Calculated properties

compound  space group  case  theory  result
Sc2MnTeO8  Cmmm, orthorhombic  spins ferromagnetic  r²SCAN+rVV10  average volume per atom 11.2 Å³/atom
BaPbAl4S8  P422, tetragonal  +3% biaxial strain in the (100) plane  MACE-MPA-0 (machine-learned potential)  total energy per atom referenced to zero strain 10.80 meV/atom; half-trace of the in-plane stress tensor (compression negative) 2.194 GPa